DFT results

GGA-PBEsol predicts that InCd2LiSe4 (I-42m) (under biaxial strain of +3% in the (001) plane) has a theoretical band gap of 1.00 eV. r2SCAN+rVV10 gives Ti7Ni6 (R-3m) (+1.5% biaxial strain in the (0001) plane, other dimensions held) a theoretical band gap of 0.00 eV.